OH-terminated amorphous SiO₂ (4.1 OH nm⁻²), reaction C3H9Si* + H2 → C3H10Si + H* at a full inhibitor layer of (diethylamino)trimethylsilane (bound by SiMe3(NEt2) + H* → SiC3H9* + C4H11N; 2.8 per nm²), 10 Pa gas pressure, 1.45 nm² cell / transition-state theory on r2SCAN+rVV10 (remark: this method missed its lab check on layers' densities and losses; one patch of a glass that a learned potential made; the loss may only thin the layer; the slab has a lower form) / log10 of the net rate per site in s⁻¹, ignoring competing reactions (150 °C): -26.8 / log10 of the net rate per site in s⁻¹, ignoring competing reactions (250 °C): -21.1 / log10 of the net rate per site in s⁻¹, ignoring competing reactions (350 °C): -17.3 / log10 of the net rate per site in s⁻¹, ignoring competing reactions (450 °C): -14.5
bare ruthenium(0001), reaction HfCp(NMe2)3 → Hf(C5H5)(NMe2)2* + NMe2* (HfCp(NMe2)3 = (cyclopentadienyl)tris(dimethylamido)hafnium) at a full inhibitor layer of hexafluoroacetylacetone (enol) (bound by Hhfac → C5HO2F6* + ½ H2; 2.5 per nm²), 10 Pa gas pressure, 1.57 nm² cell / transition-state theory on optB88-vdW//r2SCAN+rVV10 (remark: not checked against measurements; from a constrained structure, not a true saddle; the final products' energy is unknown; the inhibitors move aside, over an unknown barrier; with estimated vibrations) / log10 of the net rate per site in s⁻¹, ignoring competing reactions (150 °C): -26.7 / log10 of the net rate per site in s⁻¹, ignoring competing reactions (250 °C): -23.0 / log10 of the net rate per site in s⁻¹, ignoring competing reactions (350 °C): -20.4
bare tungsten(110), reaction SiH2(NEt2)2 → SiH(NEt2)2* + H* (SiH2(NEt2)2 = bis(diethylamino)silane) at a full inhibitor layer of aniline (bound by aniline → C6H6N* + ½ H2; 2.0 per nm²), 10 Pa gas pressure, 1.48 nm² cell / transition-state theory on optB88-vdW//r2SCAN+rVV10 (remark: not checked against measurements; assumes that the H is carried off; from a constrained structure, not a true saddle; with estimated vibrations) / log10 of the net rate per site in s⁻¹, ignoring competing reactions (150 °C): 4.3 / log10 of the net rate per site in s⁻¹, ignoring competing reactions (250 °C): 4.2 / log10 of the net rate per site in s⁻¹, ignoring competing reactions (350 °C): 4.2
amorphous Si₃N₄ with surface densities of 4.3 NH₂ and 4.3 NH per nm², reaction N-H* + MoO2Cl2 → N-MoO2Cl* + HCl at a full inhibitor layer of benzoic acid (bound by PhCOOH + NH2* → C7H5O2* + NH3; 4.3 per nm²), less one molecule per cell,, 10 Pa gas pressure, 1.16 nm² cell / transition-state theory on optB88-vdW//r2SCAN+rVV10 (remark: not checked against measurements; an unconfirmed saddle; its edge-sharing tetrahedra may be unusually reactive; one patch of a glass that a learned potential made; the slab has a lower form; with estimated vibrations) / log10 of the net rate per site in s⁻¹, ignoring competing reactions (250 °C): -4.7 / log10 of the net rate per site in s⁻¹, ignoring competing reactions (400 °C): -3.8 / log10 of the net rate per site in s⁻¹, ignoring competing reactions (550 °C): -3.2
OH-terminated amorphous Al₂O₃ (7.2 OH nm⁻²), reaction O-H* + Ru(tmm)(CO)3 → O-Ru(CO)3(tmm·H)* (Ru(tmm)(CO)3 = tricarbonyl(trimethylenemethane)ruthenium) at a full inhibitor layer of acetic acid (bound by AcOH + OH* → C2H3O2* + H2O; 5.4 per nm²), 10 Pa gas pressure, 1.11 nm² cell / transition-state theory on r2SCAN+rVV10 (remark: not checked against measurements; a surface atom is drawn up, over an unknown barrier; from a constrained structure, not a true saddle; one patch of a glass that a learned potential made; the final products' energy is unknown; the reference layer relaxed to a lower form; the slab has a lower form; with estimated vibrations) / log10 of the net rate per site in s⁻¹, ignoring competing reactions (150 °C): -42.0 / log10 of the net rate per site in s⁻¹, ignoring competing reactions (250 °C): -34.3 / log10 of the net rate per site in s⁻¹, ignoring competing reactions (350 °C): -29.0
OH-terminated amorphous HfO₂ (6.7 OH nm⁻²), reaction O-H* + MoO2Cl2 → O-MoO2Cl* + HCl at a full inhibitor layer of butylphosphonic acid (bound by BuPO3H2 + OH* → PC4H10O3* + H2O; 3.3 per nm²), less one molecule per cell,, 10 Pa gas pressure, 1.19 nm² cell / transition-state theory on optB88-vdW//r2SCAN+rVV10 (remark: not checked against measurements; one patch of a glass that a learned potential made; with estimated vibrations) / log10 of the net rate per site in s⁻¹, ignoring competing reactions (250 °C): 1.3 / log10 of the net rate per site in s⁻¹, ignoring competing reactions (400 °C): 0.7 / log10 of the net rate per site in s⁻¹, ignoring competing reactions (550 °C): 0.4
clean TiN(100), reaction [C2H3O2]* + Mo(C6H6)2 → [C2H3O2]Mo(C6H6)* + C6H6 at a full inhibitor layer of acetic acid (bound by AcOH → C2H3O2* + ½ H2; 5.6 per nm²), 10 Pa gas pressure, 1.78 nm² cell / transition-state theory on optB88-vdW//r2SCAN+rVV10 (remark: not checked against measurements; a structure isn't fully relaxed; from a constrained structure, not a true saddle; with estimated vibrations) / log10 of the net rate per site in s⁻¹, ignoring competing reactions (150 °C): -35.3 / log10 of the net rate per site in s⁻¹, ignoring competing reactions (250 °C): -28.5 / log10 of the net rate per site in s⁻¹, ignoring competing reactions (350 °C): -23.9
amorphous Ta2O5 with 4.7 OH per nm², reaction [C4H9O3P]H* + MoCl5 → [C4H9O3P]MoCl4* + HCl at a full inhibitor layer of butylphosphonic acid (bound by BuPO3H2 + OH* → PC4H10O3* + H2O; 4.7 per nm²), less one molecule per cell,, 1.27 nm² cell, gas at 10 Pa / transition-state theory on r2SCAN+rVV10 (remark: not checked against measurements; a chelated product may be lower; from a constrained structure, not a true saddle; one patch of a glass that a learned potential made; the products lie above the transition state; the reference layer relaxed to a lower form; the separated products may be too high; the slab has a lower form; with estimated vibrations) / log10 of the net rate per site in s⁻¹, ignoring competing reactions (250 °C): 4.1 / log10 of the net rate per site in s⁻¹, ignoring competing reactions (400 °C): 3.8 / log10 of the net rate per site in s⁻¹, ignoring competing reactions (550 °C): 3.4
bare molybdenum(110), reaction [C4H9S]* + MoOF4 → F* + [C4H9S]MoOF3* at a full inhibitor layer of butanethiol (bound by BuSH → C4H9S* + ½ H2; 5.9 per nm²), 10 Pa gas pressure, 1.54 nm² cell / transition-state theory on r2SCAN+rVV10 (remark: not checked against measurements; from a constrained structure, not a true saddle; the adsorbed precursor is ionized, so this holds only at about one per cell; the product can fall back, so it assumes a further step that takes 1 s; the top may be a constrained point on the way into the layer; with estimated vibrations) / log10 of the net rate per site in s⁻¹, ignoring competing reactions (250 °C): -5.5 / log10 of the net rate per site in s⁻¹, ignoring competing reactions (400 °C): -7.2 / log10 of the net rate per site in s⁻¹, ignoring competing reactions (550 °C): -8.3